Computed values

Calculations on chalcopyrite CdGeAs₂ with r²SCAN+rVV10 yield a highest principal lattice thermal conductivity (LTC) at 300 K from an r2SCAN phonon BTE calculation of 7.06 W/(m·K).
With r2SCAN, we obtain for NaMg2F5 (Cmcm) a highest principal lattice thermal conductivity (LTC) at 300 K from an r2SCAN phonon BTE calculation of 5.85 W/(m·K).